Simulation summary

Task: estimate the DFT-PBEsol result for monoclinic TaGaBaO5 (C2/c, monoclinic).
Answer: static k value 22.3